[rev-vdW-DF2] transition state for H penetration into the Ru(0001) surface, the most weakly bound atom of an adsorbed layer of 10.5 H atoms/nm² (6 per cell), with the others left on the surface, between its most stable site up to 2.15 Å deep and that 2.15 to 4.3 Å deep: wavenumber ν̃ of the lower of two localised H modes across the path in a static lattice = 1792 cm^-1, larger of the two hydrogen normal-mode frequencies transverse to the reaction path with the host immobilized = 1797 cm^-1
[rev-vdW-DF2] transition state for H penetration into the Mo(110) surface, 1.8 H atoms/nm², between its most stable site up to 2.15 Å deep and that 2.15 to 4.3 Å deep: wavenumber ν̃ of the lower of two localised H modes across the path in a static lattice = 1281 cm^-1, larger of the two hydrogen normal-mode frequencies transverse to the reaction path with the host immobilized = 2050 cm^-1
[rev-vdW-DF2] interstitial H in the subsurface of Si-terminated tetragonal MoSi2(112), 1.2 H atoms/nm², most stable site 2.15 to 4.3 Å deep: vibrational wavenumber of H in the frozen host (lowest of its three modes) = 936 cm^-1, vibrational wavenumber of H in the frozen host (intermediate mode of three) = 1006 cm^-1, H vibrational frequency (highest of three modes, frozen lattice) = 1334 cm^-1